Formula & Space group & Theory & Remark & Result \\
\hline
Al2Ge2O7 & C2/c & r2SCAN & - & electronic permittivity by r2SCAN 2.97 \\
Bi1 Sc3 Te2 & Immm & r²SCAN+rVV10 & - & shear modulus 37 GPa; Young's modulus 93 GPa \\
KSrDyWO6 & F-43m & r²SCAN+rVV10 & 4f moments left out & net moment 0.00 μB per atom \\
Ba1 O6 Pb1 Ti2 & Amm2 & r2SCAN & - & energy of formation -2.97 eV per atom \\
N1 Zr4 (010) & Cmce & RPBE & - & adsorption energy of H by RPBE -0.911 eV \\
Mg2Si2As3P & C2 & r2SCAN & - & volume 22.7 Å³ per atom \\
AgAl3As2Te2 & P-4m2 & HSE06 & - & energy of formation -0.53 eV per atom \\
Bi3 Sr1 & Pm-3m & r2SCAN & - & energy of formation -0.47 eV per atom \\